Calculated properties

Calculations on In₃PSb₂ in No. 119 with WC yield a volume of 31.1 Å³/atom.

Calculations on Ba2Ge3 in Imm2 with PBEsol yield a density of states within about 0.2 eV of the Fermi level of 0.624 states/eV per atom.

With SevenNet-0 (machine-learned potential), we obtain for FeCoB2 in Amm2 (-2% uniaxial strain along [100]) a volume of 7.9 Å³/atom.

With PBEsol, we obtain for L12 MnPt3 in Pm-3m (spins alternating (110) planes) a calculated band gap of 0.00 eV.